DFT results

| compound | system | functional | remark | result |
|---|---|---|---|---|
| single gas-phase pair of neutral Mn and Zn atoms | lowest state identified, spin-unrestricted SCF | scalar-relativistic r²SCAN | - | twice the total spin projection (2S_z) at 2.4 Å 5; twice the total spin projection (2S_z) at 2.6 Å 5; twice the total spin projection (2S_z) at 2.8 Å 5 |
| single gas-phase pair of neutral Ti and V atoms | lowest state identified, spin-unrestricted SCF | scalar-relativistic r²SCAN | - | twice the total spin projection (2S_z) at 0.2 Å 1; twice the total spin projection (2S_z) at 0.25 Å 1; twice the total spin projection (2S_z) at 0.3 Å 1; twice the total spin projection (2S_z) at 0.35 Å 1; twice the total spin projection (2S_z) at 0.4 Å 1; twice the total spin projection (2S_z) at 0.45 Å 1 |
| single gas-phase pair of neutral Y and Pb atoms | lowest state identified, spin-unrestricted SCF | scalar-relativistic Hartree-Fock | unlike r2SCAN's | twice the total spin projection (2S_z) at 0.4 Å 5; twice the total spin projection (2S_z) at 2.4 Å 3; twice the total spin projection (2S_z) at 2.6 Å 3 |
| single gas-phase pair of neutral S and W atoms | lowest state identified, spin-unrestricted SCF | scalar-relativistic r²SCAN | - | twice the total spin projection (2S_z) at 0.25 Å 0.00; twice the total spin projection (2S_z) at 0.3 Å 2; twice the total spin projection (2S_z) at 0.35 Å 2; twice the total spin projection (2S_z) at 0.4 Å 0.00; twice the total spin projection (2S_z) at 0.45 Å 0.00; twice the total spin projection (2S_z) at 0.5 Å 0.00 |